According to r2SCAN, Ba6PdAg5 (space group Cmmm) has a reflectance at a wavelength of 450 nm of 48 %, a reflectance at a wavelength of 550 nm of 43 %, a reflectance at a wavelength of 633 nm of 36 % and a reflectance at a wavelength of 650 nm of 34 %.
At the r2SCAN level, Al7Zn2Sr3 (space group R-3m, no. 166) shows a reflectance at a wavelength of 450 nm of 62 %, a reflectance at a wavelength of 550 nm of 65 %, a reflectance at a wavelength of 633 nm of 64 % and a reflectance at a wavelength of 650 nm of 64 %.
At the r2SCAN level, Sn2Ga3CoY3 (space group P-62m, no. 189) shows a reflectance at a wavelength of 450 nm of 54 %, a reflectance at a wavelength of 550 nm of 52 %, a reflectance at a wavelength of 633 nm of 52 % and a reflectance at a wavelength of 650 nm of 52 %.
At the r2SCAN level, La3Au8Sn3 (space group Immm) shows a reflectance at a wavelength of 450 nm of 55 %, a reflectance at a wavelength of 550 nm of 61 %, a reflectance at a wavelength of 633 nm of 67 % and a reflectance at a wavelength of 650 nm of 68 %.